First-principles data

When a (112̄0)-oriented surface of InGa₂PAs₂ (#156) (6.1 Å slab) is calculated with PBE+D3(BJ), the electron affinity (EA) is 4.70 eV.
When a (0001) surface slab of Si₃N₄ (with a thickness of about 7 Å) is calculated with HSE06@PBE, the electron affinity (EA) is 3.34 eV.